Computed values

LDA run on AlGa₂B₂P₅ (space group R3m) finished: me* = 0.38 m_e